SiCl₄ adsorbate on Si-terminated TaSi₂(10-12) bearing 15.7 F atoms nm⁻², surface cell area 1.53 nm² by r2SCAN+rVV10//rev-vdW-DF2 (remark: the same calculation in rev-vdW-DF2 missed its lab check on clean surfaces; the surface itself rearranges; the layer rearranges into a lower form than its reference; the layer has a lower arrangement that the search missed; the search may have missed a lower arrangement of the layer; may include a further rebuilding of the surface) -> adsorption energy (negative if bound) -0.33 eV, change in adsorption energy from the clean surface (positive if weaker) 0.09 eV